* Ag4HgGe2S7 (No. 9): MPB, on r²SCAN with the gap of HSE06 minimum center-to-center spacing of two waveguides at a wavelength of 1550 nm 1504 nm